* polar orthorhombic HfO₂ with Si substituting for 6.25% of the cations, Hf₃₀Si₂O₆₄ SQS supercell, one configuration, matched to the polar phase's (001) plane at +1% biaxial strain, own lowest-energy orientation: r2SCAN meta-GGA (remark: not checked against measurements) short lattice constant of the pseudocubic cell 4.979 angstrom, intermediate pseudo-cubic cell parameter 5.047 angstrom, maximum pseudocubic lattice parameter 5.351 angstrom
* Ti-substituted HfO₂ (monoclinic, P21/c) with a Ti cation fraction of 6.25%, Hf₃₀Ti₂O₆₄ SQS supercell, one configuration, matched to the polar phase's (111) plane at -3% biaxial strain, own lowest-energy orientation: r2SCAN meta-GGA (remark: not checked against measurements; the monoclinic phase is strongly distorted) short lattice constant of the pseudocubic cell 5.008 angstrom, intermediate pseudo-cubic cell parameter 5.126 angstrom, maximum pseudocubic lattice parameter 5.335 angstrom
* tetragonal (P42/nmc) ZrO₂:Y with Y at a cation-site fraction of 12.5% and compensating V_O at an O-site fraction of 3.12%, Zr₂₈Y₄O₆₂ SQS supercell, one configuration, matched to the polar phase's (111) plane at 0% biaxial strain, own lowest-energy orientation: r2SCAN meta-GGA (remark: not checked against measurements; the tetragonal cell is distorted, and is tetragonal only on average) short lattice constant of the pseudocubic cell 5.161 angstrom, intermediate pseudo-cubic cell parameter 5.165 angstrom, maximum pseudocubic lattice parameter 5.168 angstrom
* tetragonal (P42/nmc) Hf₀.₅Zr₀.₅O₂:Cr with Cr at a cation-site fraction of 6.25% and compensating V_O at an O-site fraction of 1.56%, cell and ions relaxed to zero stress, single Hf₁₅Zr₁₅Cr₂O₆₃ SQS cell: HSE06 hybrid DFT (remark: not checked against measurements; the tetragonal cell is distorted, and is tetragonal only on average) short lattice constant of the pseudocubic cell 5.068 angstrom, intermediate pseudo-cubic cell parameter 5.088 angstrom, maximum pseudocubic lattice parameter 5.206 angstrom
* tetragonal (P42/nmc) Hf₀.₅Zr₀.₅O₂ doped with W on 6.25% of the cation sites and charge-compensating vacancies on 3.12% of the cation sites, cell and ions relaxed to zero stress, single Zr₁₅Hf₁₄W₂O₆₄ SQS cell: r2SCAN+rVV10 (remark: not checked against measurements; the tetragonal cell is distorted, and is tetragonal only on average) short lattice constant of the pseudocubic cell 5.069 angstrom, intermediate pseudo-cubic cell parameter 5.078 angstrom, maximum pseudocubic lattice parameter 5.216 angstrom
* vacancy-compensated Mg-doped ZrO₂ in the antipolar Pbca structure, 3.12% Mg on cation sites, 1.56% V_O on O sites, cell and ions relaxed to zero stress, single Zr₃₁MgO₆₃ SQS cell: r2SCAN+rVV10 (remark: not checked against measurements) short lattice constant of the pseudocubic cell 5.031 angstrom, intermediate pseudo-cubic cell parameter 5.095 angstrom, maximum pseudocubic lattice parameter 5.251 angstrom
* Mg-doped monoclinic ZrO₂ (P21/c) with Mg on 6.25% of cation sites and charge-compensating vacancies on 3.12% of O sites, Zr₃₀Mg₂O₆₂ SQS supercell, one configuration, matched to the polar phase's (001) plane at +2% biaxial strain, own lowest-energy orientation: DFT (PBEsol) (remark: not checked against measurements) short lattice constant of the pseudocubic cell 5.135 angstrom, intermediate pseudo-cubic cell parameter 5.157 angstrom, maximum pseudocubic lattice parameter 5.332 angstrom
* tetragonal P42/nmc phase of Hf₀.₅Zr₀.₅O₂ with Al (12.5% of cation sites) and Si (6.25% of cation sites), charge-balanced by vacancies on 3.12% of the O sublattice, cell and ions relaxed to zero stress, single Hf₁₃Zr₁₃Al₄Si₂O₆₂ SQS cell: DFT-LDA (remark: not checked against measurements; the tetragonal cell is distorted, and is tetragonal only on average) short lattice constant of the pseudocubic cell 4.963 angstrom, intermediate pseudo-cubic cell parameter 4.996 angstrom, maximum pseudocubic lattice parameter 5.123 angstrom
* tetragonal (P42/nmc) Hf0.5Zr0.5O2 with Gd on 3.12% of the cation sites, Sc on 3.12% of the cation sites and compensating vacancies on 1.56% of the O sites, stress-free, one quasi-random Hf15Zr15GdScO63 cell: DFT (PBEsol) (remark: not checked against measurements) short lattice constant of the pseudocubic cell 5.067 angstrom, intermediate pseudo-cubic cell parameter 5.069 angstrom, maximum pseudocubic lattice parameter 5.161 angstrom
* niobium- and nitrogen-doped Hf₀.₅Zr₀.₅O₂ in the nonpolar Pbcn o-phase (12.5% of cation sites and 6.25% of anion sites, respectively), cell and ions relaxed to zero stress, single Hf₁₄Zr₁₄Nb₄O₆₀N₄ SQS cell: r2SCAN+rVV10 (remark: not checked against measurements) short lattice constant of the pseudocubic cell 4.932 angstrom, intermediate pseudo-cubic cell parameter 5.184 angstrom, maximum pseudocubic lattice parameter 5.695 angstrom
* tetragonal (P42/nmc) ZrO2 with Ti on 12.5% of the cation sites, clamped to the polar phase's (001) plane at -2% biaxial strain, in its own lowest orientation, one quasi-random Zr28Ti4O64 cell: DFT-LDA (remark: not checked against measurements) short lattice constant of the pseudocubic cell 4.872 angstrom, intermediate pseudo-cubic cell parameter 5.062 angstrom, maximum pseudocubic lattice parameter 5.082 angstrom
* Gd-doped monoclinic ZrO₂ (P21/c) with Gd on 6.25% of cation sites and charge-compensating vacancies on 1.56% of O sites, Zr₃₀Gd₂O₆₃ SQS supercell, one configuration, matched to the polar phase's (001) plane at -1% biaxial strain, own lowest-energy orientation: r2SCAN+rVV10 (remark: not checked against measurements) short lattice constant of the pseudocubic cell 5.037 angstrom, intermediate pseudo-cubic cell parameter 5.224 angstrom, maximum pseudocubic lattice parameter 5.365 angstrom